First-principles data

B on Al's site next to a vacancy of Al in wurtzite AlN in P63mc (charge -2, spin 1/2, about C1 symmetry, nucleus: Al with 4 N at 1.87 to 1.95 Å, 1.95 Å from the atom with the most spin) was studied in DD-PBE0 on HSE06 geometries, where its aluminum-27 nuclear quadrupole coupling eQV_zz/h equals 6.12 MHz and its spin density integrated over the atom's Voronoi cell equals 0.002 electrons. A tin-on-aluminum substitution (Sn$_\text{Al}$) in alpha-Al$_{2}$O$_{3}$ in R-3c (charge 0, spin 1/2, about C3 symmetry, nucleus: Al with 6 O at 1.85 to 2.01 Å, 4.94 Å from the atom with the most spin, mean of 3 alike) was studied in r2SCAN on HSE06 geometries (remark: this charge is never the stable one), where its aluminum-27 nuclear quadrupole coupling eQV_zz/h equals 2.54 MHz and its spin density integrated over the atom's Voronoi cell equals 0.001 electrons.